## amorphous In-Ga-Zn oxide (In:Ga:Zn = 2:1:2), O atom (bonded to 1 In and 3 Zn; 3.83 Å from the defect) at an O vacancy (charge +2; the missing O was bonded to 2 In, 1 Ga and 1 Zn; nearest metals Zn at 2.0 Å, Ga at 2.5 Å, In at 2.6 Å, In at 2.7 Å and Ga at 2.8 Å)
LAK on r²SCAN geometries results
remark: such values missed their lab check; a learned potential made the glass
¹⁷O NMR quadrupolar coupling parameter C_Q: 1.67 MHz

## β-ZrF$_{4}$(100) with one extra ZrF$_{4}$ unit, reaction Zr(en)* + 4 F* → ZrF4(en)(g) (en = ethylenediamine) at the added Zr atom (originally bonded to 6 F), 1.54 nm² cell
RPBE//r²SCAN+rVV10 results
remark: not checked against measurements
etch product desorption energy: 0.28 eV

## homogeneous gas reaction in which Rh(CH$_{2}$CHCH$_{2}$)$_{3}$ and Zn(C$_{2}$H$_{5}$)$_{2}$ swap ligands to yield Rh(CH$_{2}$CHCH$_{2}$)$_{2}$(C$_{2}$H$_{5}$) and Zn(CH$_{2}$CHCH$_{2}$)(C$_{2}$H$_{5}$)
ωB97X-D3(BJ) results
singlet TS entropy relative to isolated reactants (T = 298 K, p = 1 bar): -204.4 J/(mol K)
ΔZPVE from the separated reactants to the singlet TS: 6.2 kJ/mol

## V_Ga near the interface of Si$_{3}$N$_{4}$ on polar Al$_{0.25}$Ga$_{0.75}$N surfaces, 3.9 Å into the Al0.25Ga0.75N from interface 2, the N face, (000-1), of Al0.25Ga0.75N against Si3N4, at a site bonded to 4 N
hybrid DFT (HSE06) results
remark: one site in one model; a nearby site is lower; a lower state of another sort isn't counted; the defect moves or rebonds away from this site; not converged with the cell's size; this method missed its lab check
Hubbard U of the defect level, U_eff, with q = -2 as the middle charge state: 0.70 eV

## bare GaN(10-10), C atom (bonded to O and 2 C, and to N of the surface) of intact adsorbed hexafluoroacetylacetone (enol), coverage 1.01 per nm²
r²SCAN ΔSCF on r²SCAN+rVV10 geometries results
remark: its lab check passed, but had no case like this; at best metastable, as a reacted form is lower
C 1s binding energy (referenced to the vacuum level of the adsorbate-free surface, calibrated to one measured line): 292.84 eV

## initial complex formed between Mo(CH$_{2}$CHCHCH$_{2}$)$_{2}$ and Si$_{2}$H$_{6}$ in the gas phase before the oxidative-addition step that yields Mo(CH$_{2}$CHCHCH$_{2}$)$_{2}$(SiH$_{3}$)$_{2}$, triplet
ωB97X-D3(BJ) results
ΔS(298 K, 1 bar) relative to separated reactants: -166.2 J/(mol K)
r_Mo–H (extra reactant–reactant bond): 1.77 Å
Mayer bond order (MBO) of the additional Mo–H bond linking the reactants: 0.51
r_C–Si (extra reactant–reactant bond): 2.78 Å
Mayer bond order (MBO) of the additional C–Si bond linking the reactants: 0.18
Hirshfeld charge of the first reactant fragment: 0.17 e

## CF$_{2}$ on fluorine-treated anatase TiO$_{2}$(001), terminal F density 4.7 nm⁻², coverage 0.78 per nm², reacted: split into CF (on O and Ti) and F (on Ti), 1 C-F bond opened
r²SCAN+rVV10 results
remark: not checked against measurements; the real surface's reconstruction is left out; other products may be lower
reaction energy for chemisorption from the gas, with reaction at the surface (negative = exothermic): -2.18 eV

## diffusion of the pair of substitutional As and a vacancy on Si sites along the (101) twin boundary in MnP-type NiSi
DFT-PBEsol results
remark: not checked against measurements
diffusion barrier along [010]: 1.23 eV
diffusion barrier along [$\bar{1}$01]: 1.51 eV
minimum migration barrier over directions, relative to the bulk value: -0.35 eV
migration barrier in the easiest direction minus the bulk's, plus the segregation energy: -0.34 eV

## m-HfO$_{2}$(001) between two Ti$_{3}$AlC(001) contacts, Ti atom (bonded to 1 C at 2.23 Å, 1 N at 2.23 Å, 3 Al at 2.68 to 2.94 Å and 1 Hf at 3.20 Å; bonded to the added N; in the electrode's outer plane) at N on O's site (1.7 Å into the monoclinic HfO2(001) from the electrode's outer plane) in a stack
PBEsol ΔSCF on r²SCAN geometries results
remark: atoms' shifts narrowly missed their lab check; one small model of the interface; atoms move off their sites; the stack's own moments are left out
Ti 2p3/2 core-electron binding energy (CEBE) from the Fermi level, with one-line calibration to experiment: 454.88 eV
ΔE$_{B}$(Ti 2p) relative to the electrode-interior average without the defect: 0.29 eV
initial-state Ti 2p CLS vs. the mean electrode-interior line without the defect: 0.42 eV
final-state contribution to the Ti 2p core-level shift relative to the mean line inside the electrode without the defect: -0.13 eV

## θ-Al$_{2}$O$_{3}$, Hf$_{\mathrm{Al}}$–H$_{\mathrm{i}}$ center, charge -1, spin 1/2, on the Al site with 6 O at a mean 1.93 Å, about Cs symmetry, nucleus: O with 2 Al at 1.75 Å and 1 Hf at 2.16 Å, 2.16 Å from the atom with the most spin
hybrid DFT (HSE06) results
¹⁷O A-tensor eigenvalue of smallest magnitude: -21.1 MHz
¹⁷O HFC principal value A$_{ii}$ (second largest in magnitude): -21.2 MHz
oxygen-17 hyperfine interaction tensor eigenvalue farthest from zero: -28.6 MHz
core spin-polarisation contribution to A$_{iso}$(¹⁷O): 1.19 MHz

## Ge(100)-(2×1) + 1 H per dimer atom + 18.8 O/nm², 1.28 nm² cell
r²SCAN+rVV10 results
remark: a rebuilt layer, which a real surface needn't reach
Q$_{Bader}$ (mean) of added O bound to 2 Ge: -1.29 e
average O-Ge distance for added O with 2 bonded Ge neighbors: 1.757 Å

## amorphous SiC:H dielectric whose H atomic fraction is 42% (represented by Si$_{40}$C$_{44}$H$_{60}$), reaction Si-Si + H2S → Si-SH + H-Si of one molecule with one Si-Si bond, lowest found in a search over such bonds
r²SCAN on r²SCAN+rVV10 geometries results
remark: barely checked against measurements; the glass is a bond-switching model; probably about 0.2 eV too low, to judge by coupled cluster on molecules
E$_{TS}$ (vs. free gas + empty glass): 1.25 eV